IrCo3Cr4C2 (No. 8) by PBEsol => ρ_calc 9.834 g/cm^3, average nearest-neighbour interatomic distance 2.150 Å, lattice parameter a 16.77 Å, cell parameter along the b axis 2.663 Å, c 4.564 Å, β angle of the conventional unit cell 95.11 °
ZnAgYLa (No. 216), (110)-oriented surface, 10.3 Å film by r²SCAN => average nearest-neighbour interatomic distance 3.032 Å, z_max − z_min of the slab's atomic positions 8.102 Å, min. internuclear distance 2.987 Å
Mg6Si2N (Fm-3m), (111) surface, 9.8 Å film by PBEsol => electron affinity (EA) 3.7 eV
SnCd5ZnO8 (No. 71) by AM05 => formation energy per atom -1.2 eV atom⁻¹